First-principles data

[r²SCAN-D4//PBE0-D3(BJ)] gas-phase reaction [AlMe2(OEt)]2 → 2 AlMe2(OEt) (remark: not checked against measurements): dissociation enthalpy (T = 298 K) = 251.2 kJ mol⁻¹
[ωB97M-V//PBE0-D3(BJ)] the gas-phase reaction [BEt3]2 → 2 BEt3 (remark: not checked against measurements; the dimer is a loose pair): dissociation enthalpy (T = 298 K) = 20.1 kJ mol⁻¹, ΔG (298 K, 1 bar) = -26 kJ mol⁻¹, ΔG (500 K, 1 bar) = -61 kJ mol⁻¹, ΔG (700 K, 1 bar) = -95 kJ mol⁻¹
[ωB97M-V//PBE0-D3(BJ)] gas-phase reaction [LuCl3]2 → 2 LuCl3 (remark: not checked against measurements): dissociation enthalpy (T = 298 K) = 219.5 kJ mol⁻¹, ΔG (298 K, 1 bar) = 168 kJ mol⁻¹, ΔG (500 K, 1 bar) = 130 kJ mol⁻¹, ΔG (700 K, 1 bar) = 93 kJ mol⁻¹
[ωB97M-V//PBE0-D3(BJ)] gas-phase reaction [Li(NH2)]2 → 2 Li(NH2) (remark: not checked against measurements): dissociation enthalpy (T = 298 K) = 253.5 kJ mol⁻¹, ΔG (298 K, 1 bar) = 206 kJ mol⁻¹, ΔG (500 K, 1 bar) = 174 kJ mol⁻¹, ΔG (700 K, 1 bar) = 143 kJ mol⁻¹
[r²SCAN-D4//PBE0-D3(BJ)] gas-phase reaction [BPh3]2 → 2 BPh3 (remark: not checked against measurements; the dimer is a loose pair): dissociation enthalpy (T = 298 K) = 50.6 kJ mol⁻¹
[ωB97M-V//PBE0-D3(BJ)] gas-phase reaction [Ca(Me-amd)2]2 → 2 Ca(Me-amd)2, Me-amd: N,N'-dimethylacetamidinato (remark: not checked against measurements): dissociation enthalpy (T = 298 K) = 180.2 kJ mol⁻¹, ΔG (298 K, 1 bar) = 124 kJ mol⁻¹, ΔG (500 K, 1 bar) = 84 kJ mol⁻¹, ΔG (700 K, 1 bar) = 43 kJ mol⁻¹
[ωB97M-V//PBE0-D3(BJ)] gas-phase reaction [Ti(NCO)4]2 → 2 Ti(NCO)4 (remark: not checked against measurements): dissociation enthalpy (T = 298 K) = 48.5 kJ mol⁻¹, ΔG (298 K, 1 bar) = -5 kJ mol⁻¹, ΔG (500 K, 1 bar) = -42 kJ mol⁻¹, ΔG (700 K, 1 bar) = -79 kJ mol⁻¹
[CCSD(T)//PBE0-D3(BJ)] gas-phase reaction [Zn(NHMe)2]2 → 2 Zn(NHMe)2 (remark: not checked against measurements): dissociation enthalpy (T = 298 K) = 162.1 kJ mol⁻¹